DFT results

When LaScNi2Si2 (space group P-3m1) is calculated with r2SCAN meta-GGA, the quadrupole coupling size (Sc) is 9.12 MHz, the highest NQR line (Sc) is 1.95 MHz, the field gradient Vzz (Ni) is 4.17 ×10²¹ V/m², the field gradient's asymmetry (Ni) is 0.00, the quadrupole coupling size (Ni) is 16.3 MHz and the highest NQR line (Ni) is 8.17 MHz. When GaO₆PdTe (space group C2/c) is calculated with r2SCAN meta-GGA, the energy above hull is 85 meV/atom, the cohesive energy is 4.02 eV/atom, the density is 6.72 g/cm³ and the formation energy with spin-orbit coupling is -1.095 eV/atom. We ran r2SCAN+U+rVV10 on I₆RbTiTl₂ (space group P1) and found that its sizes of spin moments (with spin-orbit coupling, Ti) is 0.97 μB and its net spin moment (with spin-orbit coupling) is 1.00 μB per formula unit. We ran r2SCAN+rVV10 on Cu₃Sc₄Te₈ (space group Imm2) and found that its states at the Fermi level is 0.24 per eV per atom. When η-carbide-type Ir₂OTi₄ is calculated with r2SCAN meta-GGA, the states at the Fermi level is 0.86 per eV per atom. We ran r2SCAN meta-GGA on C₂GaV₃ (space group P6₃/mmc) and found that its electrons per atom (filled shells, V 3d) is 3.9, its band centre from the Fermi level (filled shells, V 3d) is -3.14 eV, its electrons per atom (filled shells, Ga 4s) is 1.1, its band centre from the Fermi level (filled shells, Ga 4s) is -6.75 eV, its electrons per atom (filled shells, Ga 4p) is 2.3 and its band centre from the Fermi level (filled shells, Ga 4p) is -3.67 eV. When B₄Ba₂O₁₁Sc₂ (space group C2/c) is calculated with r2SCAN meta-GGA, the bulk modulus is 101 GPa. We ran r2SCAN+rVV10 on Li₂Se₄SnSr (space group I-42m) and found that its hole mass (in the ab plane) is 0.56 m_e and its hole mass (along c) is 1.6 m_e.